Simulation summary

Task: estimate the r2SCAN result for the monoclinic Si (0 1 0) surface (#11) (H-passivated thin film, t = 9.6 Å) (remark: doubtful: the cell isn't fully relaxed).
Answer: ionization potential 5.1 eV

Task: estimate the vdW-DF3-opt2 result for the monoclinic ordered Ga₀.₄Al₀.₆As (0 1 0) surface (#8) (thickness t = 8.0 Å).
Answer: ionization potential 5.4 eV

Task: estimate the r2SCAN result for the rhombohedral Pb₂CdSnSe₄ (112̄0) surface (#160) (thickness t = 4.2 Å).
Answer: ionization potential 5.1 eV

Task: estimate the LDA result for the orthorhombic In₂AlNP₂ (0 1 0) surface (#44) (thickness t = 9.8 Å).
Answer: ionization potential 4.7 eV

Q: What does r2SCAN give for the (10-10) surface of Na6OTe2 (P-3m1) (11.8 Å film)?
A: The ionization potential is 4.7 eV.

Task: estimate the r2SCAN+rVV10 result for the rhombohedral MnNiF₆ (112̄0) surface (#148) (thickness t = 9.9 Å).
Answer: ionization potential 8.3 eV

Q: What does PBEsol+D3(BJ) give for a sheet of Sb4S2SeTe3 (Cm) (2 layers) (remark: doubtful)?
A: The ionization potential is 6.0 eV.

Q: What does HSE06 give for the (100) surface of Sn2Ge3C (Imm2) (9.7 Å film)?
A: The ionization potential is 4.6 eV.

Task: estimate the HSE06 result for the tetragonal Ba₂GeO₄ (0 0 1) surface (#139) (thickness t = 19.4 Å).
Answer: ionization potential 3.8 eV

Task: estimate the LAK result for the (001) surface of SnO2 (Fd-3m) (9.0 Å film).
Answer: ionization potential 6.5 eV
Experimentally, SnO2 (P42/mnm) has an ionisation energy of 7.9 eV.

Task: estimate the r2SCAN+D4 result for the rhombohedral CdGa₄Bi₄S (0 1 0) surface (#160) (thickness t = 4.4 Å).
Answer: ionization potential 4.7 eV

Task: estimate the HSE06 result for a (100) film of MgBiS2Br (about 13 Å thick (on the ordered crystal's own axes), with In for the outermost Bi).
Answer: ionization potential 5.9 eV

Q: What does optB88-vdW give for the orthorhombic LiInS₂ (1 0 0) surface (thickness t = 6.9 Å)?
A: The ionization potential is 6.2 eV.

Task: estimate the LDA result for a two-dimensional (2D) nanosheet of monoclinic PtS₂Cl₂ (#12) (layer number N = 1).
Answer: ionization potential 6.9 eV

Task: estimate the LDA result for a sheet of InSiTe3.
Answer: ionization potential 5.5 eV

Task: estimate the SOGGA result for the monoclinic YbH₂O₂Cl (0 1 0) surface (#11) (thickness t = 7.0 Å) (remark: 4f levels left out).
Answer: ionization potential 7.0 eV

Q: What does r2SCAN give for the monoclinic Ba₂Y₂O₅ (0 1 0) surface (#12) (thickness t = 6.4 Å)?
A: The ionization potential is 3.5 eV.

Q: What does HSE06 give for the (100) surface of Ni2Ge3O8 (C2/m) (14.1 Å film)?
A: The ionization potential is 6.5 eV.

Task: estimate the PBEsol result for the (11-20) surface of Ca4N2ClI (R-3m) (5.5 Å film).
Answer: ionization potential 3.0 eV

Task: estimate the PBEsol result for the tetragonal In₂SnS (1 1 0) surface (#122) (thickness t = 8.8 Å).
Answer: ionization potential 4.6 eV

Task: estimate the r2SCAN result for P at the S position (P_S) (next to 1 Hf and 2 Sn) in a sheet of HfSnS₄ (doped with 12.5% phosphorus) (remark: doubtful).
Answer: ionization potential 6.7 eV

Task: estimate the HSEsol result for the monoclinic LiSeAsS (0 1 0) surface (#8) (thickness t = 10.6 Å).
Answer: ionization potential 5.6 eV

Q: What does PBEsol give for the (100) surface of K2TiF5 (Immm) (6.0 Å film)?
A: The ionization potential is 1.6 eV.

Q: What does r2SCAN give for Br substituting for I in a sheet of AcPtI (5.56% Br)?
A: The ionization potential is 5.0 eV.